DFT results

Task: estimate the DFT (PBEsol) result for BN (space group F-43m) (+1% biaxial strain in the (111) plane).
Answer: B0 360 GPa
In the lab, unstrained BN (cubic, F-43m) shows a bulk modulus of 400 GPa.